With r²SCAN, we obtain for YRu2Ga2 in I4/mmm an avg. Bader vol. (Y) of 15.3 Å^3, an avg. Bader vol. (Ru) of 20.9 Å^3 and an avg. Bader vol. (Ga) of 15.6 Å^3.

Calculations on tetragonal Y4HfPd15 in P4/mmm with r²SCAN yield an avg. Bader vol. (Y) of 13.2 Å^3, an avg. Bader vol. (Hf) of 12.5 Å^3 and an avg. Bader vol. (Pd) of 18.2 Å^3.

Calculations on monoclinic Dy2OS2 in P21/c with r²SCAN yield an avg. Bader vol. (Dy) of 14.8 Å^3, an avg. Bader vol. (O) of 12.7 Å^3 and an avg. Bader vol. (S) of 26.8 Å^3.

With r2SCAN+rVV10, we obtain for triclinic C8H11N3O4Zn in P-1 an avg. Bader vol. (Zn) of 9.5 Å^3, an avg. Bader vol. (C) of 8.5 Å^3, an avg. Bader vol. (O) of 15.5 Å^3, an avg. Bader vol. (N) of 15.3 Å^3 and an avg. Bader vol. (H) of 5.6 Å^3.

Calculations on orthorhombic La3Au4Al4 in Immm with r²SCAN yield an avg. Bader vol. (La) of 23.0 Å^3, an avg. Bader vol. (Au) of 33.9 Å^3 and an avg. Bader vol. (Al) of 12.2 Å^3.

With r2SCAN+rVV10, we obtain for 1T-CrTe2 in P-3m1 an avg. Bader vol. (Cr) of 11.9 Å^3 and an avg. Bader vol. (Te) of 33.0 Å^3.

With r²SCAN, we obtain for cubic Pd2AuZn in Fm-3m an avg. Bader vol. (Pd) of 16.0 Å^3, an avg. Bader vol. (Au) of 17.6 Å^3 and an avg. Bader vol. (Zn) of 11.6 Å^3.

Calculations on triclinic Bi17W3O34 in P1 with r2SCAN+U yield an avg. Bader vol. (Bi) of 20.3 Å^3, an avg. Bader vol. (W) of 9.4 Å^3 and an avg. Bader vol. (O) of 14.5 Å^3.

Calculations on hexagonal La3IrAl3Si2 in P-62m with r²SCAN yield an avg. Bader vol. (La) of 22.0 Å^3, an avg. Bader vol. (Ir) of 36.1 Å^3, an avg. Bader vol. (Al) of 13.1 Å^3 and an avg. Bader vol. (Si) of 28.9 Å^3.

With r2SCAN+U, we obtain for ZnNiO2 in R-3m an avg. Bader vol. (Zn) of 8.3 Å^3, an avg. Bader vol. (Ni) of 8.5 Å^3 and an avg. Bader vol. (O) of 10.5 Å^3.

With r²SCAN, we obtain for Sc2PdCu2 in P4/mbm an avg. Bader vol. (Sc) of 11.0 Å^3, an avg. Bader vol. (Pd) of 24.0 Å^3 and an avg. Bader vol. (Cu) of 18.3 Å^3.

Calculations on monoclinic BaSb2Se4 in Cc with r2SCAN+rVV10 yield an avg. Bader vol. (Ba) of 27.4 Å^3, an avg. Bader vol. (Sb) of 25.0 Å^3 and an avg. Bader vol. (Se) of 32.9 Å^3.